Formula	Space group	Method	Remark	Formation energy from the elements [eV per atom]
monoclinic ordered AgAlS₁.₅Se₀.₅	C2	PBEsol+SOC	doubtful: it includes the strain energy of another functional's geometry	-0.7